Simulation summary

- a single Nb adatom at an A step (with a square microfacet) of Cu(111): transition-state theory on RPBE with r²SCAN+rVV10's prefactor (remark: the same calculation in r2SCAN+rVV10 missed its lab check on barriers; the adatom is metastable, as it's lower once it enters or rearranges the surface; the prefactor is assumed, and may be tenfold off) rate constant k(25 °C) per path for descent of the step by the exchange mechanism 2.3e+10 s⁻¹, rate constant k(100 °C) per path for descent of the step by the exchange mechanism 5.5e+10 s⁻¹
- a single Rh adatom at a B step (with a triangular microfacet) of Hf(0001): transition-state theory on RPBE with PBEsol's prefactor (remark: the same calculation in r2SCAN+rVV10 missed its lab check on barriers; the program warned about an electronic state; the prefactor is assumed, and may be tenfold off) rate constant k(25 °C) per path for descent of the step by the exchange mechanism 3.1 s⁻¹, rate constant k(100 °C) per path for descent of the step by the exchange mechanism 800 s⁻¹, rate constant k(250 °C) per path for descent of the step by the exchange mechanism 440000 s⁻¹, rate constant k(400 °C) per path for descent of the step by the exchange mechanism 1.5e+07 s⁻¹